Simulation summary

## CrCoP (chromium cobalt phosphide) [Pnma]
PET-OMat-S (machine-learned potential) results
E_f: -0.60 eV atom⁻¹

## Ag3Zn3In intermetallic [P6_3/m]
r²SCAN results
average DOS within approximately ±0.4 eV of the Fermi level: 0.233 states/eV per atom

## Mo2Se5TeV, aluminum at the molybdenum position (next to 4 Se and 2 Te) in a sheet, 1 in 6
PBEsol results
remark: doubtful
WF: 5.25 eV

## Co2AlSi2 (cobalt aluminum silicide) [P-3m1], palladium at the aluminum position, 1 in 6
r2SCAN+rVV10 results
average DOS within approximately ±0.4 eV of the Fermi level: 0.426 states/eV per atom